Calculated properties

- monoclinic LiScW2O8 (C2/c, No. 15): r²SCAN energy spacing of the two uppermost valence bands 0.00 eV
- cubic K2B12H12 (Fm-3, No. 202): r²SCAN energy spacing of the two uppermost valence bands 0.00 eV
- monoclinic Bi3O4F (C2, No. 5): r²SCAN energy spacing of the two uppermost valence bands 0.41 eV
- monoclinic C7H2F4N2O (P21/c, No. 14): r2SCAN+rVV10 energy spacing of the two uppermost valence bands 0.00 eV